Simulation summary

Formula & Space group & Case & Functional & Remark & Result \\
\hline
N-on-O substitution near the SiO$_{2}$/polar GaN interfaces & - & 6.0 Å from the N-face GaN (000$\bar{1}$) interface (interface 2) into the amorphous SiO$_{2}$, bonded to 2 Si & HSE06 & one site in one model; shallow levels aren't counted; includes a wider rearrangement of the stack; a more oxidized form may be more stable & stable charge with the Fermi level at the VBM of GaN 3 e; stable charge with the Fermi level at the CBM of GaN -1 e \\
MgAl$_{2}$O$_{4}$ (amorphous) & - & reaction Mg-O + HF → Mg-F + H-O of one molecule with one Mg-O bond, a single representative Mg–O bond, 2.09 Å, whose attacked Mg has 4 O nearest neighbours and whose leaving O has 2 Al and 2 Mg at angles of 84°, 102° and 129° to it, initial bare state & r2SCAN+rVV10 & a learned potential made the glass & Bader charge of the attacked Mg 1.69 e; Bader charge of the leaving O -1.66 e \\
amorphous In-Ga-Zn-O (In:Ga:Zn = 10:1:1) & - & Zn atom (bonded to 5 O; to 4 O without the defect; 2.48 Å from the defect) at interstitial H (charge +1; as a hydroxyl; nearest metals Zn at 2.5 Å, In at 2.8 Å, In at 2.9 Å, In at 2.9 Å and In at 3.0 Å) & LAK on r2SCAN geometries & such values missed their lab check; a learned potential made the glass & quadrupole coupling C_Q of ⁶⁷Zn 16.5 MHz \\
O-doped 2H-MoTe$_{2}$ (P63/mmc, 6.25% of Te sites substituted, 1.6×10²¹ cm⁻³) & - & bulk layered structure, periodically repeated neutral impurities, r2SCAN+rVV10 lattice of the pure host, spin-orbit coupling not included & HSE06 on r2SCAN+rVV10 geometries & not checked against measurements & shift on doping of the lowest level into which the valence band edge splits -0.479 eV; spectral weight of the lowest level into which the valence band edge splits 26 %; shift on doping of the second-lowest level into which the valence band edge splits 0.326 eV; spectral weight of the second-lowest level into which the valence band edge splits 62 % \\
wurtzite AlN & P63mc & C on N's site next to Mg on Al's site, charge -1, spin 1/2, about C3v symmetry, nucleus: Al with 4 N at 1.90 to 1.93 Å, 2.82 Å from the atom with the most spin & r2SCAN on HSE06 geometries & the isotropic part lacks core polarization & isotropic ²⁷Al hyperfine coupling a -3.29 MHz; axial ²⁷Al hyperfine coupling b (A∥ = a + 2b) 0.40 MHz \\
the reaction SiH3N(CH3)2* → N(CH3)2* + SiH3* on Ru/Si-terminated CsCl-type RuSi(110) precovered with 14.4 Si per nm² & - & 0.97 nm² cell & rev-vdW-DF2 & this method missed its lab check on clean surfaces' barriers; the surface itself rearranges & reverse activation barrier from the separately adsorbed products 0.84 eV \\
clean anatase TiO$_{2}$(101) surface & - & Cl atom (bonded to Hf) of intact adsorbed HfCl4, adsorbed at an areal density of 0.86/nm² & HSE06 ΔSCF on r2SCAN+rVV10 geometries & not checked against measurements & core-level Cl 2p3/2 binding-energy shift (relative to Cl bonded to Hf in gaseous HfCl4) -2.66 eV \\
Ni$_{2}$Al$_{3}$ & P$\bar{3}$m1, no. 164 & Mn diffusing by the vacancy mechanism, at an Al lattice site with a paired Al vacancy, rich limits bounded by the pure elements or by spontaneously forming vacancies, no competing compounds included & RPBE on r2SCAN geometries & the same calculation in r2SCAN missed its lab check; an upper bound; diffusion in real samples may be far faster & activation energy of diffusion with equilibrium vacancies (Ni-rich) 2.40 eV; activation energy of diffusion with equilibrium vacancies (Al-rich) 3.39 eV \\
α-quartz silicon dioxide & - & $\mathrm{Sn_{Si}}$–$\mathrm{Zr_{Si}}$, charge +1, spin 1/2, about C1 symmetry, nucleus: O with 1 Si at 1.61 Å and 1 Zr at 1.89 Å, 2.55 Å from the atom with the most spin & HSE06 & - & net p spin on the atom (in its PAW sphere) 0.029 electrons \\
LaCl$_{3}$(10$\bar{1}$0) & - & reaction LaBr2* + Cl* + HBr(g) → LaBr3* + HCl(g) at a top La atom (originally bonded to 8 Cl), 1.96 nm² surface cell & HSE06-D3(BJ)//r2SCAN+rVV10 & not checked against measurements & reaction energy of the ligand's uptake -0.10 eV \\
bare GaN(10-10) & - & C atom (bonded to H, 2 C and Co; one of 5 alike) of intact adsorbed CoCp(CO)2, coverage 1.01 per nm² & HSE06 ΔSCF on r2SCAN+rVV10 geometries & not checked against measurements & core-level C 1s binding-energy shift (relative to C bonded to H, 2 C and Co in gaseous CoCp(CO)2) -0.67 eV \\
single Mg adatom on monolayer MoSe$_{2}$ & - & adsorption only, no surface reaction & GGA-PBEsol & the same calculation in r2SCAN+rVV10 missed its lab check & binding energy against the free atom (positive if bound) 0.43 eV \\